| Formula | System | Method | Remark | Result |
|---|---|---|---|---|
| aqueous cleavage of the Si-O bond of SiF2-O in the ring SiF2O(SiH2O)4 (a cluster model of SiO2) by water | 3 further explicit waters, in pure water, associative path | r²SCAN-D4/SMD//B3LYP-D4 | this method missed its lab check | G(reactant complex) − G(separated reactants) at 25 °C 16.6 kJ mol⁻¹; ΔG of TS1 for Si-O bond formation at 25 °C with respect to the separate reactants 33.9 kJ mol⁻¹; ΔG(INT1, adduct) at 25 °C relative to separated reactants 15.6 kJ mol⁻¹; ΔG(IM2) relative to isolated reactants (adduct, T = 25 °C) 24.7 kJ mol⁻¹; Gibbs free energy change for forming the third intermediate (adduct) from the isolated reactants at 25 °C 35.3 kJ mol⁻¹; relative Gibbs energy of the post-reaction complex (25 °C, separated reactants as zero) 19.1 kJ mol⁻¹ |
| the aqueous cleavage of the Si-Si bond of Si(SiH3)2(OH)-SiH3 (a cluster model of silicon) by water | 2 further explicit waters, in pure water, direct path with no adduct | r²SCAN-D4/SMD//B3LYP-D4 | this method missed its lab check | G(reactant complex) − G(separated reactants) at 25 °C 8.1 kJ mol⁻¹; activation free energy with respect to the isolated reactants at 25 °C (Si–Si scission with Si–O formation and 4 H transfers) 111.7 kJ mol⁻¹; relative Gibbs energy of the post-reaction complex (25 °C, separated reactants as zero) -67.8 kJ mol⁻¹ |
| aqueous Si-Si cleavage reaction between HF and the Si(SiH3)3-SiH3 cluster model of silicon | 3 further explicit waters, etchant at 1 mol/L, associative path | PBE0-D3(BJ)/SMD//B3LYP-D4 | this method missed its lab check | G(reactant complex) − G(separated reactants) at 25 °C 32.2 kJ mol⁻¹; ΔG of TS1 for Si-F bond formation at 25 °C with respect to the separate reactants 135.5 kJ mol⁻¹; G(adduct intermediate) − G(separated reactants) at 25 °C 108.7 kJ mol⁻¹; G_rel of TS2 (Si–Si scission + 2 H transfers, 25 °C, zero at isolated reactants) 147.4 kJ mol⁻¹; relative Gibbs energy of the post-reaction complex (25 °C, separated reactants as zero) 8.0 kJ mol⁻¹ |
| Ge–H bond oxidation in GeH2(GeH3)-H (germanium cluster model) by aqueous peracetic acid (PAA) | 3 further explicit waters, etchant at 1 mol/L, one-step oxidation | r²SCAN-D4/SMD//B3LYP-D4 | this method missed its lab check | G(reactant complex) − G(separated reactants) at 25 °C 23.9 kJ mol⁻¹; activation free energy ΔG‡ with respect to the isolated reactants for Ge–H/O–O cleavage and Ge–O/H–O formation with 2 H transferred at 25 °C 68.3 kJ mol⁻¹; relative Gibbs energy of the post-reaction complex (25 °C, separated reactants as zero) -333.4 kJ mol⁻¹ |